RPBE//rev-vdW-DF2 run on Ta(C2H5)I4(a) → TaI4(a) + C2H5(a) at the Al-terminated Al3Ta(110) surface (remark: this method puts whole depositions too far uphill) finished: reaction energy at infinite separation of the adsorbed species = -1.29 eV
rev-vdW-DF2 run on C2H4 on clean Rh(111), not dissociated, surface concentration 1.01E14 cm-2 finished: shortest C-Rh bond length between adsorbate and surface = 2.16 Å
a mean-field microkinetic model on optB88-vdW//rev-vdW-DF2 (worse than guessing on published processes) run on thermal ALD of Ru on Ru(0001) from Ru(Me-amd)2(CO)2, then NH3, then H2, doses: 10 Pa for 2 s then 100 Pa for 10 s then 100 Pa for 10 s, with 5 s purges, Me-amd: N,N'-dimethylacetamidinate (remark: this model missed its lab check; the model has no sink for the precursor's carbon, so any that stays limits growth; no growth of Ru, with solid C favoured; that may be false, as this functional puts deposition too far uphill) finished: net Ru gain per ALD cycle at a substrate temperature of 100 °C = 0.00 atoms/nm²
r²SCAN+rVV10 run on single-layer SnSe with the SnS-type structure, zigzag strain: -2%, armchair axis: fixed, ions relaxed, initial structure: polar (remark: not checked against measurements) finished: valence band maximum relative to the vacuum above (at 0.78 of the way from Γ to X) = -4.525 eV, conduction band minimum at 0.80 of the way along Γ–Y relative to the top vacuum level = -3.319 eV
r2SCAN run on Ti [P63/mmc], Co interstitial (remark: not checked against measurements) finished: E_sol(Co) vs. bulk Co = 1.19 eV
rev-vdW-DF2 run on 3-layer stack of GaS in AbbA BaaB AbbA stacking, site letters run upward through the stack, cations lowercase and anions uppercase (remark: not checked against measurements) finished: mean electrostatic potential at the atomic positions in layer 2 referenced to that in layer 1 (bottom layer counted first) = 7.7 mV, mean electrostatic potential at the atomic positions in layer 3 referenced to that in layer 2 (bottom layer counted first) = -7.7 mV
ωB97M-V/SMD//B3LYP-D4 run on the aqueous cleavage of the Y-O bond of YCl2(H2O)-OY(OH)2(H2O) (a cluster model of Y2O3) by OH⁻, 3 further explicit waters, etchant at 1 mol/L, hydrolysis (remark: this method missed its lab check; rough, as its top isn't a saddle; the metal has fewer neighbors than in many solids, so may react far more easily than its film; the metal may hold too few waters; ωB97M-V's barriers on metals are below measured ones; forms with a further bridge, which can be much lower, were left out) finished: effective activation Gibbs energy at 25 °C (maximum rise above the lowest preceding minimum, reactants included) = 56.6 kJ mol⁻¹, log10 of the Eyring rate constant per bond (s⁻¹) at 25 °C and 1 M etchant = 2.9
rev-vdW-DF2//r²SCAN+rVV10 run on α-AlF3(01-12) carrying one AlF3 adspecies, ligand transfer F* + BCl3 → Cl* + BFCl2, which hands Cl to the added Al atom (originally bonded to 5 F; already with 2 Cl in place of as many F), simulation cell with a 1.92 nm² cross-section parallel to the surface (remark: r2SCAN+rVV10 missed its lab check on barriers; a higher saddle may lie on the way; the barrier may be largely the molecule's release from another site) finished: activation energy E_a, referenced to the adsorbed state = 1.37 eV, transition state energy with respect to the separated reactants = 0.54 eV, largest cumulative energy rise from any state to a later one on the reaction and desorption pathway = 1.37 eV